Simulation summary

r2SCAN+rVV10 run on YPu3Te4 in No. 65 finished: D(EF) with spin-orbit interaction = 0.96 per eV per atom
r²SCAN run on Ti2RhPt5 in Pbam finished: D(EF) with spin-orbit interaction = 0.47 per eV per atom, atomization energy per atom with SOC = 5.94 eV per atom
r²SCAN run on G-phase Hf6Co16Ge7 finished: D(EF) with spin-orbit interaction = 0.38 per eV per atom
r2SCAN+rVV10 run on La4BiCl5 in No. 12 finished: D(EF) with spin-orbit interaction = 0.43 per eV per atom
r²SCAN run on Hf2Fe2Si2C in No. 12 finished: D(EF) with spin-orbit interaction = 0.35 per eV per atom, atomization energy per atom with SOC = 6.02 eV per atom
r²SCAN run on Ta8Nb2Pd in No. 12 finished: D(EF) with spin-orbit interaction = 0.86 per eV per atom
r²SCAN run on Pd2SnGe in No. 11 finished: D(EF) with spin-orbit interaction = 0.30 per eV per atom
r²SCAN run on Ca2Pt5Si2 in No. 123 finished: D(EF) with spin-orbit interaction = 0.33 per eV per atom, atomization energy per atom with SOC = 5.29 eV per atom
r²SCAN run on Ta3VCr7Al in No. 156 finished: D(EF) with spin-orbit interaction = 0.68 per eV per atom, atomization energy per atom with SOC = 4.55 eV per atom
r²SCAN run on TiWCr in No. 107 finished: D(EF) with spin-orbit interaction = 0.98 per eV per atom, atomization energy per atom with SOC = 5.15 eV per atom
r²SCAN run on ThPuS2 in No. 166 finished: D(EF) with spin-orbit interaction = 0.64 per eV per atom
r²SCAN run on La2AgSn2 in C2/m finished: D(EF) with spin-orbit interaction = 0.37 per eV per atom
r²SCAN run on Hf6FeCo in Amm2 finished: D(EF) with spin-orbit interaction = 0.76 per eV per atom, atomization energy per atom with SOC = 5.76 eV per atom
r²SCAN run on SrCa2Ir in No. 63 finished: D(EF) with spin-orbit interaction = 0.57 per eV per atom
r²SCAN run on YIrGa4 in No. 63 finished: D(EF) with spin-orbit interaction = 0.28 per eV per atom
r²SCAN run on HfPtZn11 in No. 12 finished: D(EF) with spin-orbit interaction = 0.27 per eV per atom, atomization energy per atom with SOC = 2.31 eV per atom